Computed values

compound; case; method; remark; result
amorphous SiO2 with 4.1 OH per nm²; "tricarbonyl(1,3-cyclohexadiene)ruthenium adsorbed on a full inhibitor layer of (dimethylamino)trimethylsilane (bound by SiMe3(NMe2) + H* → SiC3H9* + C2H7N; 2.8 per nm²), 1.45 nm² cell, gas at 10 Pa"; transition-state theory on ωB97M-V//r²SCAN+rVV10; "not checked against measurements; one patch of a glass that a learned potential made; the slab has a lower form; with estimated vibrations"; common logarithm of the fraction of sites occupied by the intact molecule at equilibrium at 250 °C, disregarding reactions -8.8
bare Mo(110); "MoO2Cl2 adsorbed on a full inhibitor layer of butyl(dimethylamino)dimethylsilane (bound by SiMe2(nBu)(NMe2) → SiC8H20N* + ½ H2; 2.0 per nm²), less one molecule per cell,, 1.54 nm² cell, gas at 10 Pa"; transition-state theory on optB88-vdW//r²SCAN+rVV10; "not checked against measurements; with estimated vibrations"; common logarithm of the fraction of sites occupied by the intact molecule at equilibrium at 400 °C, disregarding reactions 0.0
amorphous Si₃N₄ with surface densities of 4.3 NH₂ and 4.3 NH per nm²; "H2 adsorbed on a full inhibitor layer of butanoic acid (bound by nPrCOOH + NH2* → C4H7O2* + NH3; 4.3 per nm²), 1.16 nm² cell, gas at 10 Pa"; transition-state theory on r²SCAN+rVV10; "this method missed its lab check on layers' densities and losses; one patch of a glass that a learned potential made; the slab has a lower form"; common logarithm of the fraction of sites occupied by the intact molecule at equilibrium at 250 °C, disregarding reactions -7.6
a-Al₂O₃ with a surface OH coverage of 7.2 per nm²; "H2 adsorbed on a full inhibitor layer of chlorotrimethylsilane (bound by SiMe3Cl + H* → SiC3H9* + HCl; 2.7 per nm²), 1.11 nm² cell, gas at 10 Pa"; transition-state theory on r²SCAN+rVV10; "this method missed its lab check on layers' densities and losses; one patch of a glass that a learned potential made; the slab has a lower form"; common logarithm of the fraction of sites occupied by the intact molecule at equilibrium at 250 °C, disregarding reactions -9.1
bare W(110); "Mo(CO)6 adsorbed on a full inhibitor layer of acetic acid (bound by AcOH → C2H3O2* + ½ H2; 7.4 per nm²), less one molecule per cell,, 1.48 nm² cell, gas at 10 Pa"; transition-state theory on optB88-vdW//r²SCAN+rVV10; "not checked against measurements; with estimated vibrations"; common logarithm of the fraction of sites occupied by the intact molecule at equilibrium at 250 °C, disregarding reactions -8.9
bare TiN(100); "(2,4-dimethylpentadienyl)(ethylcyclopentadienyl)ruthenium adsorbed on a full inhibitor layer of acetic acid (bound by AcOH → C2H3O2* + ½ H2; 5.6 per nm²), 1.78 nm² cell, gas at 10 Pa"; transition-state theory on rev-vdW-DF2//r²SCAN+rVV10; "not checked against measurements; its electronic state is in doubt; with estimated vibrations"; common logarithm of the fraction of sites occupied by the intact molecule at equilibrium at 250 °C, disregarding reactions -11.4
clean Ru(0001); "tetrakis(dimethylamido)hafnium adsorbed on a full inhibitor layer of trichloro(propyl)silane (bound by Si(nPr)Cl3 → SiC3H7Cl* + 2 Cl*; 1.3 per nm²), less one molecule per cell,, 1.57 nm² cell, gas at 10 Pa"; transition-state theory on optB88-vdW//r²SCAN+rVV10; "not checked against measurements; the inhibitors move aside, over an unknown barrier; with estimated vibrations"; common logarithm of the fraction of sites occupied by the intact molecule at equilibrium at 250 °C, disregarding reactions 0.0
a-HfO₂ with a surface OH coverage of 6.7 per nm²; tris(dimethylamino)(methyl)silane adsorbed, 1.19 nm² cell, gas at 10 Pa; transition-state theory on HSE06-D3(BJ)//r²SCAN+rVV10; "not checked against measurements; one patch of a glass that a learned potential made"; common logarithm of the fraction of sites occupied by the intact molecule at equilibrium at 250 °C, disregarding reactions -3.7
clean Cu(111); dichlorobis(cyclopentadienyl)hafnium adsorbed, 0.88 nm² cell, gas at 10 Pa; transition-state theory on optB88-vdW//r²SCAN+rVV10; not checked against measurements; common logarithm of the fraction of sites occupied by the intact molecule at equilibrium at 250 °C, disregarding reactions -5.0